Computed values

- (2×1) Si(001) with H termination everywhere else, band of the umbrella of GeH3 bonded to Ge (one mode per cell) at the reacting site after the step Ge2H6(g) → Ge2H5* + H* (at the two atoms of one dimer (bare Si and bare Ge)), 2.4 nm² cell: DFT (PBEsol) (remark: not checked against measurements; the product may have lower forms) integrated IR absorption intensity per cell, polarised along the surface normal 1.5 km/mol
- α-cristobalite SiO2(101) with 4.9 single silanols per nm², band of the O-H stretch of hydrogen-bonded OH bonded to Si (one mode per cell) at the reacting site before the step Hf-O-H* + Zr(NMe2)4 → Hf-O-Zr(NMe2)3* + HNMe2 (earlier: HfCl4 binds at O-H and loses Cl as HCl, then H2O replaces the grafted group's Cl with OH, releasing HCl (three times)), 1.6 nm² cell: rev-vdW-DF2 (remark: not checked against measurements) integrated IR absorption intensity per cell, polarised along the surface normal 240 km/mol
- amorphous InGaZnO₄ slab bearing 6.9 OH per square nanometer of surface, band of the symmetric C-H stretch of CH3 bonded to Sn (3 modes per cell) at the reacting site before the step O-SnMe3* + H2O → O-SnMe2(OH)* + CH4 (earlier: SnMe4 binds at O-H and loses Me as CH4), 1.2 nm² cell: DFT (PBEsol) (remark: not checked against measurements; one small patch, and a learned potential made the glass; rough, from few k-points) sum of the two in-plane components of the infrared intensity per cell 34 km/mol
- clean Ru(0001), band of the antisymmetric deformation of CH3 bonded to Si (mixed with the antisymmetric deformation of CH3 bonded to Ru and Si; 2 modes per cell) at the reacting site after the step SiHMe3 → SiMe3* + H*, 1.0 nm² cell: r2SCAN+rVV10 (remark: not checked against measurements; the product may have lower forms) integrated IR absorption intensity per cell, polarised along the surface normal 0.5 km/mol
- hydroxylated (-111) surface of monoclinic HfO₂ with 2.3 terminal OH/nm² and 2.3 bridging OH/nm², band of the bend of OH bonded to two Hf (the highest in wavenumber of 4 such; one mode per cell) at the reacting site before the step O-H* + O-MoO2Cl* → (O)2MoO2* + HCl (earlier: MoO2Cl2 binds at O-H and loses Cl as HCl), 1.3 nm² cell: rev-vdW-DF2 (remark: not checked against measurements; other bonds also changed, which the equation doesn't show) integrated IR absorption intensity per cell, polarised along the surface normal 0.2 km/mol
- β-Si₃N₄(0001) (NH₂: 6.0 nm⁻², NH: 6.0 nm⁻²), band of the scissor of NH2 bonded to Si (4 modes per cell) at the reacting site before the step N-H* + HfCl4 → N-HfCl3* + HCl, 1.5 nm² cell: r2SCAN+rVV10 (remark: not checked against measurements) integrated IR absorption intensity per cell, polarised along the surface normal 130 km/mol